DFT results

formula, system, theory, remark, result
amorphous indium gallium oxide with an atomic In:Ga ratio of 1:5, "O atom (bonded to 3 Ga; 3.14 Å from the defect) at interstitial H (charge -1; as H on metal; nearest metals Ga at 1.5 Å, Ga at 2.5 Å, In at 2.5 Å, Ga at 3.0 Å and Ga at 3.2 Å)", DFT (r2SCAN), "not checked against measurements; a learned potential made the glass; usually not the lowest form at this charge; includes a lasting rearrangement of the glass; without the cell's charged background, about 0.2 eV higher per unit of positive charge; with the core hole its sign may differ", initial-state O 1s binding-energy shift (relative to its element's mean in the defect-free film) -0.35 eV; initial-state O 1s binding-energy shift (relative to the same atom without the defect) 0.01 eV
dissociation of MoCl(CO)5 into Mo(CO)5 and Cl in the gas phase, -, ωB97M-V//ωB97X-D3(BJ), not checked against measurements, bond dissociation energy at 0 K 2.83 eV
an adlayer of CH on Rh(111), 1.01 nm² cell, optB88-vdW//rev-vdW-DF2, -, "mean formation energy per adsorbate (13.9 per nm², against CH4(g) and H2(g)) 1.26 eV; mean formation energy per adsorbate (15.9 per nm², against CH4(g) and H2(g)) 1.43 eV"
bare β-Si3N4(0001), "reaction Si2Cl6 → SiCl3* + SiCl3* (dissociative adsorption; SiCl3 = trichlorosilyl), lateral cell size 1.50 nm²", r2SCAN+rVV10, not checked against measurements; other bonds change too, reaction energy (from the separated reactants to the product) -5.26 eV
elementary step AlCl3* + * → AlCl2* + Cl* on θ-CuAl2(001) with Al termination, -, rev-vdW-DF2, this method puts whole depositions too far uphill, reaction energy (each species adsorbed separately) 0.07 eV
adsorbate-free Al (111) facet, "Cl atom (bonded to Ti; one of 2 alike) of intact adsorbed TiCl4, 0.91 nm⁻² coverage", r2SCAN ΔSCF on r2SCAN+rVV10 geometries, not checked against measurements, "core-level Cl 2p3/2 binding-energy shift (relative to Cl bonded to Ti in gaseous TiCl4, after adding the adsorbate-free surface's work function) -3.99 eV; initial-state part of the Cl 2p3/2 shift (relative to Cl bonded to Ti in gaseous TiCl4, after adding the adsorbate-free surface's work function) -1.66 eV; final-state (screening) part of the Cl 2p3/2 shift (relative to Cl bonded to Ti in gaseous TiCl4, after adding the adsorbate-free surface's work function) -2.33 eV"
single Mo-for-Al substitution 2.1 Å under the mixed Al–Ni termination of NiAl(110), -, rev-vdW-DF2, this method missed its lab check on pure metals, "substitution energy (Mo taken from solid Mo, Al returned to solid Al) 1.93 eV; segregation energy (from the like site 4.2 Å deep, negative if this site is favored) -0.38 eV"
amorphous In-Ga-Zn-O (In:Ga:Zn = 3:1:2), "O atom (of a hydroxyl; neighbours In at 2.27 Å (which has 6 O), In at 2.30 Å (5 O), In at 2.32 Å (6 O); H at 0.977 Å; 0.98 Å from the defect) at interstitial H (charge -1; as a hydroxyl; nearest metals In at 2.3 Å, In at 2.4 Å, In at 2.4 Å, In at 2.8 Å and In at 2.9 Å)", r2SCAN ΔSCF, "a learned potential made the glass; it may ionize in a larger cell; metals trap two of the electrons, and in HSE06 such forms are almost never as stable as charge +1; without the cell's charged background, about 0.2 eV higher per unit of positive charge", core-level O 1s binding-energy shift (relative to its element's mean in the defect-free film) 1.38 eV
SiH2I2 adsorbed on the clean Co(0001) surface, molecularly adsorbed at 1.19 per nm², vdW-DF2, "the same calculation in r2SCAN+rVV10 missed its lab check; at best metastable, as a reacted form is lower in r2SCAN+rVV10", adsorption energy (negative if bound) -0.52 eV
the Σ7 (312) twin boundary in B20 CoSi, -, DFT (r2SCAN), r2SCAN probably overstates its magnetism, "radius of the largest interstitial hole, to the nearest nucleus 1.95 Å"
amorphous In-Ga-Zn-O (In:Ga:Zn = 1:2:1), "O atom (bonded to 1 In and 2 Ga; 3.51 Å from the defect) at an O vacancy holding one H (charge -1; as H on metal; the missing O was bonded to 3 In and 1 Ga; nearest metals Ga at 2.3 Å, In at 2.3 Å, In at 2.4 Å, In at 2.5 Å and Zn at 3.1 Å)", DFT (r2SCAN), "not checked against measurements; a learned potential made the glass; it may ionize in a larger cell; metals trap two of the electrons, and in HSE06 such forms are almost never as stable as charge +1; includes a lasting rearrangement of the glass; without the cell's charged background, about 0.2 eV higher per unit of positive charge; with the core hole its sign may differ", initial-state O 1s binding-energy shift (relative to its element's mean in the defect-free film) -0.32 eV; initial-state O 1s binding-energy shift (relative to the same atom without the defect) -0.50 eV
CF3COOH on TiN(111) capped by 1 ML O in the N lattice sites of the next layer, molecularly adsorbed at 1.08 per nm², r2SCAN+rVV10, "not checked against measurements; an idealized termination; at best metastable, as a reacted form is lower in r2SCAN+rVV10", adsorption energy (negative if bound) -0.45 eV